Simulation summary

crystal, space group, case, functional, remark, result
tetragonal LaVO4, I41/amd, -, DFT-r2SCAN, -, depth of the self-trapped electron's level 1.37 eV; electron self-trapping energy 0.42 eV; self-trapping energy of an electron on a metal or metalloid 0.42 eV
(0 1 1)-oriented Cr12HgBa17S36 surface, No. 1, -, DFT-r2SCAN, -, surface energy 0.68 J/m²
Zn2CdMgS4, No. 7, -, a fit to the RPA's screening (on r2SCAN's bands), -, inverse range of the screening 1.24 Å⁻¹
Sc5S7, No. 12, -, DFT-r2SCAN, -, volume 19.3 Å³ per atom
spinel Ni2GeO4, -, -, "HSE06 (on a learned potential's structures, which DFT didn't relax again where its forces were small, with any size correction from that potential's own relaxations, and in HSE06's lattice)", -, "migration barrier for interstitial Cu along the easiest path, by HSE06 0.221 eV"
Nb5Ge4, No. 62, -, DFT-r2SCAN, -, volume 16.8 Å³ per atom
V16AsSe15, No. 8, -, DFT-r2SCAN, -, largest atomic moment 2.37 μB; magnetisation 0.00 T; lead of parallel spins over the best other order -205 meV per magnetic atom
(21-31)-oriented Al2Mo surface, No. 180, -, DFT-r2SCAN, -, surface energy 1.77 J/m²
(11-22)-oriented C14 Ni3Nb2Si surface, -, -, RPBE, -, adsorption energy of CO by RPBE -1.88 eV
LaPd, Cmcm, (150) surface, DFT-r2SCAN, -, work function 2.66 eV
Hf2MgO5, No. 63, -, DFT-HSE06, -, "complexity factor of the electrons in HSE06 1; electron mass in HSE06, in the lightest direction 0.47 mₑ; electron mass in HSE06, in the heaviest direction 0.52 mₑ; least vertical distance from the electrons' band to the next, near its edge, in HSE06 0.37 eV; assured complexity factor of the electrons in HSE06 1; assured density-of-states mass of the electrons in HSE06 0.49 mₑ"
Cd2KGe2, No. 139, -, DFT-r2SCAN, -, volume 24.3 Å³ per atom
(1 0 1)-oriented PtICl surface, No. 2, -, DFT-r2SCAN, -, surface energy 0.05 J/m²
Bi2PbTeSe3, No. 11, -, r2SCAN+rVV10, -, elongation of the equilibrium shape 1.33; flatness of the equilibrium shape 1.022; share of the equilibrium shape on its main form of face 33 %; mean surface energy of the equilibrium shape 0.31 J/m²; formation energy of a 5 nm particle -0.301 eV per atom; sphericity of the equilibrium shape 0.89
(1 3 0)-oriented GaZr3C surface, No. 63, -, DFT-PBEsol, -, work function 3.86 eV
Ti3P-type Ta3Ge, -, -, DFT (LDA), -, magnetic moment 0.00 μB per atom
TiNbB2, Amm2, (001) surface, DFT-r2SCAN, -, adsorption energy of whole NH3 in r2SCAN -1.08 eV
Hf4Y16N20Br, No. 81, NSP calculation, DFT-r2SCAN, -, formation energy -1.75 eV per atom
Nb6Zr3C8, No. 162, -, DFT-r2SCAN, -, density 7.24 g/cm³; energy above competing phases -19 meV/atom; cohesive energy 7.68 eV/atom; states at Fermi level 0.18 per eV per atom
Rh3Fe4, No. 12, -, DFT-r2SCAN, -, mean energy of a set of vacancies 1.66 eV
PbSr2BaF8, No. 166, -, DFT-r2SCAN, -, magnetic moment 0.00 μB per atom
Pd2BaP4, No. 139, compare: mixture, RPBE, -, volume in RPBE 20.82 Å³ per atom; formation energy in RPBE -0.653 eV per atom
(1 1 1)-oriented tetragonal Pb2CsCl5 surface, -, -, r2SCAN+rVV10, -, surface energy 0.34 J/m²
Ti4MnRu3, P4/mmm, (111) surface, DFT-r2SCAN, -, surface energy 2.72 J/m²
(0 0 1)-oriented ZrSe3 surface, No. 11, -, the study of adsorption in HSE06+D4 (starting from r2SCAN+rVV10's structures), at this coverage, adsorption energy of H by HSE06+D4 0.80 eV
ScNiSn, P-62c, -, DFT-r2SCAN, -, bulk modulus 113 GPa
(1 1 2)-oriented ordered Hg0.2Cd0.8O surface, No. 87, -, DFT-r2SCAN, -, surface energy 0.89 J/m²
ordered MgTe0.5Se0.5, No. 160, In substituting for Mg (In_Mg), "the study of a defect (r2SCAN+rVV10, against HSE06's band edges, with one trapped carrier's self-interaction removed)", -, "defect's formation energy in mid-gap, under the growth that favours it 0.21 eV"
(0 0 1)-oriented Ga2Ge2O7 surface, No. 15, -, DFT-r2SCAN, -, surface energy 1.13 J/m²
AlGa2Pt2, No. 164, -, DFT-r2SCAN, -, magnetic moment 0.00 μB per atom
Sn2Na2Se3, No. 15, -, r2SCAN+rVV10, -, magnetic moment 0.00 μB per atom
KInAl2Te4, I422, -, DFT-r2SCAN, -, magnetic moment 0.00 μB per atom